First-principles data

a-InGaZnO4, H atom (neighbours Ga at 1.77 Å (which has 3 O), In at 2.06 Å (5 O), In at 2.07 Å (5 O); nearest O at 2.44 and 2.69 Å; H at 2.27 Å) at an O vacancy holding two H (charge 0; as two H on metals; the missing O was bonded to 3 In and 1 Ga; nearest metals Ga at 1.7 Å, In at 2.1 Å, In at 2.3 Å, In at 2.6 Å and Zn at 3.4 Å) by r2SCAN (remark: such values missed their lab check, which had only other elements; a learned potential made the glass; the sign means little, as η is near 1) => quadrupole coupling C_Q of ²H 0.036 MHz, field-gradient asymmetry η 0.91